Calculations on the etch step (*Ge)GeF3 + H2O(g) → *GeH + GeF3(OH)(g) (H2O breaking the last Ge-Ge back bond; once the site has reacted with 2 F2) on Ge(111), with one F on each top Ge atom (1.25 nm² cell) with r2SCAN+rVV10 (remark: an adsorbed atom starts beneath the surface; may include the relief of strain in an etched pit; other bonds change too) yield a final-state length of the newly formed Ge–H bond of 1.52 angstrom.